Simulation summary

r2SCAN+D3(BJ)-ATM run on C2H6N10S2 (P-1), external pressure of 6 GPa finished: cell volume per atom = 8.8 A^3/atom
PET-OMat-S (machine-learned potential) run on Cr3GaC2 (P63/mmc), +1% [11-20] uniaxial strain finished: cell volume per atom = 10.4 A^3/atom
PET-OMat-S (machine-learned potential) run on PbRuO3 (Pnma), at 2 GPa finished: cell volume per atom = 12.5 A^3/atom
GGA-PBEsol run on CsKMoBr6 (F-43m) finished: cell volume per atom = 31.6 A^3/atom
GGA-PBEsol run on NbNi2Al8 (Immm), +3% biaxial strain in the (100) plane finished: cell volume per atom = 15.2 A^3/atom
r²SCAN run on NaB6C (Amm2) finished: cell volume per atom = 8.0 A^3/atom
PET-OMat-S+D3(BJ) (machine-learned potential) run on BeHgZn2Se4 (R3m), +1% uniaxial strain along [0001] finished: cell volume per atom = 22.7 A^3/atom
PET-OMAD-S (machine-learned potential) run on Cd7STe6 (R3m), +1% biaxial strain in the (0001) plane finished: cell volume per atom = 33.2 A^3/atom